Calculated properties

Compound	Symmetry	Theory	Result
BaLaB12	Fm-3m, cubic	DFT (r2SCAN)	field gradient Vzz (Ba) 0.00 ×10²¹ V/m²; field gradient Vzz (La) 0.00 ×10²¹ V/m²; field gradient Vzz (B) -0.98 ×10²¹ V/m²; field gradient's asymmetry (B) 0.15; quadrupole coupling size (B) 0.963 MHz; highest NQR line (B) 0.484 MHz
Mn2Pd5Pt5	C2/m, monoclinic	DFT (r2SCAN)	sizes of spin moments (with spin-orbit coupling, Mn) 4.08 μB